Computed values

Calculations on AgCuPO4 [I-4] with r2SCAN meta-GGA yield a hole effective mass in the ab plane of 4.5 m_e and a hole effective mass along the c axis of 11 m_e.

Calculations on Ti₄CoRh [P4/mmm] with r2SCAN meta-GGA yield an ε2 at 3 eV excluding the intraband (Drude) term of 16 and an ε2 at 5 eV excluding the intraband (Drude) term of 11.